Simulation summary

crystal	space group	theory	result
Bi2HgK4	R-3m	r2SCAN+rVV10	conduction-band effective mass parallel to the ab plane 0.27 m₀; electron effective mass me* along the c direction 0.17 m₀
EuLi2SiSe4	I-42m	r2SCAN	conduction-band effective mass parallel to the ab plane 0.44 m₀; electron effective mass me* along the c direction 0.35 m₀
Ba2Cu7As6O24	P-1	r2SCAN	effective mass of electrons at an angle of 13° to [1−10] 14 m₀; effective mass of electrons at an angle of 33° to [111] 22 m₀; effective mass of electrons at an angle of 11° to [11−1] 28 m₀
NaCrSnS4	Pm	r2SCAN	electron m* (∥ a) 0.41 m₀; conduction-band effective mass along b 0.59 m₀; effective mass of electrons along the ab-plane normal 2.0 m₀
CsRh5Se8	C2/m	r2SCAN	effective mass of electrons at an angle of 22° to [101] 0.53 m₀; conduction-band effective mass along b 0.92 m₀; effective mass of electrons at an angle of 19° to [10−1] 45 m₀
Cd3O2Cl2	P21/c	r2SCAN	electron effective mass me* at 5° from a 0.24 m₀; conduction-band effective mass along b 0.25 m₀; electron m* at 5° relative to the a–b plane normal 0.26 m₀
FeMg3O4	Fmmm	r2SCAN+U	electron effective mass me* along the c direction 1.5 m₀; conduction-band effective mass along b 1.6 m₀; electron m* (∥ a) 1.7 m₀
HfS2	R-3m	r2SCAN+rVV10	conduction-band effective mass parallel to the ab plane 0.45 m₀; electron effective mass me* along the c direction 1.6 m₀
PuTl3Na2O6	C2/m	r2SCAN	conduction-band effective mass along b 1.9 m₀; electron effective mass me* at 7° from a 3.6 m₀; electron m* at 7° relative to the a–b plane normal 6.0 m₀
K3CoRh2Se6	C2/m	r2SCAN	electron m* (∥ a) 0.36 m₀; conduction-band effective mass along b 0.37 m₀; effective mass of electrons along the ab-plane normal 0.72 m₀
LaBi3Cr4O12	Pm	r2SCAN+U	conduction-band effective mass along b 0.88 m₀; effective mass of electrons at an angle of 3° to [10−1] 1.4 m₀; effective mass of electrons at an angle of 4° to [101] 1.9 m₀
C12H8ClN3OS	P-1	r2SCAN+rVV10	effective mass of electrons at an angle of 19° to [011] 4.4 m₀; effective mass of electrons at an angle of 19° to [101] 8.0 m₀; electron effective mass m* along a direction tilted 18° from the reciprocal axis a* 16 m₀
La2ZnMnO6	P21/c	r2SCAN+U	electron m* (∥ a) 1.6 m₀; effective mass of electrons along the ab-plane normal 1.9 m₀; conduction-band effective mass along b 4.4 m₀
Mo2InRbO8	P-3m1	r2SCAN	conduction-band effective mass parallel to the ab plane 3.2 m₀; electron effective mass me* along the c direction 46 m₀
TeO2	Pmc21	r2SCAN+rVV10	electron m* (∥ a) 0.44 m₀; conduction-band effective mass along b 1.6 m₀; electron effective mass me* along the c direction 5.3 m₀
UNa5Te5	C2/m	r2SCAN+rVV10	conduction-band effective mass along b 2.1 m₀; effective mass of electrons at an angle of 20° to [101] 3.5 m₀; effective mass of electrons at an angle of 10° to [10−1] 12 m₀